Within HSE06, Mg4Te3Se (P-43m, No. 215) (remark: doubtful: it includes the strain energy of another functional's geometry) is found to have a ΔE_mix vs. F-43m MgTe and F-43m MgSe of 14.67 meV atom⁻¹.